Simulation summary

wurtzite BeTe, T = 600 K by r2SCAN meta-GGA → phonon frequency at which cumulative κ_lat reaches 50% of the total 93 cm⁻¹, phonon frequency at which cumulative κ_lat reaches 90% of the total 125 cm⁻¹
half-Heusler PtYSb, hole-type charge carriers by HSE06 with spin–orbit coupling → Seebeck coefficient at 300 K and a carrier concentration of 1e+18 cm⁻³ 350 μV K⁻¹, Seebeck coefficient at 300 K and a carrier concentration of 1e+19 cm⁻³ 167 μV K⁻¹, Seebeck coefficient at 300 K and a carrier concentration of 1e+20 cm⁻³ 51 μV K⁻¹